Computed values

CsInSe2 (space group C2/c) / r²SCAN+rVV10 / bulk modulus K 24 GPa
BeGeS2Cl2 (space group I41/a) / r2SCAN meta-GGA / formation enthalpy -1.0 eV per atom